Calculated properties

SrCaAuN (P21/m), Pb substituting for Ca, 1 in 8 | r2SCAN meta-GGA | cell length a: 3.711 Å | lattice parameter b: 4.925 Å | cell length c: 9.607 Å | mean distance between the dopant and its 4 nearest neighbours: 2.438 Å | lattice volume change on a per-atom basis: -0.674 %
NbW3S7Se (Cm), chlorine incorporated on the sulfur sublattice (site 4 of 7), site fraction 1/14 | rev-vdW-DF2 (remark: doubtful: it includes the strain energy of another functional's geometry) | substitutional energy: -0.24 eV
CaP2O4H4 (C2/c), neutral hydrogen vacancy defect (site 1 of 2), supercell size: 66 atoms | r2SCANh | calculated electronic gap between occupied and empty levels: 2.998 eV | total spin moment per cell: 1 μB | largest on-site spin moment: 0.127 μB
RbMnCl3 (P4/mbm) | BLYP (remark: not the ground state) | largest on-site spin moment: 4.571 μB; vs experiment: RbMnCl3 (phase not stated): ordered moment 4.2 μB (for Mn, 4.2 K, from (102) magnetic line, neutron diffraction)
CaPtGa (P-6m2), (11-20) surface, 6.4 Å film | r2SCAN meta-GGA | calculated bandgap energy: 0.00 eV
chalcopyrite AgInS2 (I-42d), iridium incorporated on the indium sublattice, site fraction 1/8 | r2SCAN meta-GGA | substitutional energy: 3.32 eV
Ga2SSeTe (010) surface (Cc), thickness t = 13.7 Å | DFT-LDA (remark: doubtful: it includes the strain energy of another functional's geometry) | specific surface energy: 0.69 J/m²
MnPdTe4 (C2/m) | r2SCAN meta-GGA (remark: doubtful) | formation energy from the elements: -0.35 eV/atom
SrRuAlO6 (P312) | r2SCAN meta-GGA | lowest zone-centre optic mode frequency (negative when imaginary): 116.0 cm⁻¹
CuSn2GaO4 (100) surface (C2/m), thickness t = 5.6 Å | HISS | E_vac − E_VBM: 5.72 eV
Ru2RhCoAl4 (11-20) surface (R3m), thickness t = 4.2 Å | r2SCAN+SOC | vacuum work function: 4.65 eV
Y6GeP2Se3 (P-1) | HSE06 hybrid DFT | electronic density of states near the Fermi level (within about 0.4 eV): 0.247 states/eV per atom